compound; space group; case; method; result
SnO; -; sheet, +2.4% uniaxial strain in its plane, at right angles to a shortest lattice vector, other dimensions held; GGA-PBEsol; "E(ε) − E(0) 1.892 meV/atom; uniaxial membrane stress (negative in compression) 0.910 N/m"
Mn2SSe; R-3m; -; SevenNet-0 (machine-learned potential); wavenumber of the lowest-lying optical phonon at the Brillouin zone centre (negative if imaginary) 104.0 1/cm
FeCo3; Pm-3m, No. 221; -; LDA; atomic volume 10.2 Å^3/atom
SrFePt; Imma, No. 74; -; GGA-PBEsol; atomic volume 18.6 Å^3/atom